Computed values

- AgGeO<sub>5</sub>Sb (space group C2/c, No. 15), p-type conduction: HSE06+SOC (remark: The holes are so heavy that they may hop rather than move in bands, which the calculation assumes) Seebeck coefficient at 900 K (doping 1e+18 per cm³) 863 μV/K, Seebeck coefficient at 900 K (doping 1e+19 per cm³) 665 μV/K, Seebeck coefficient at 900 K (doping 1e+20 per cm³) 466 μV/K, Seebeck coefficient at 900 K (doping 1e+21 per cm³) 269 μV/K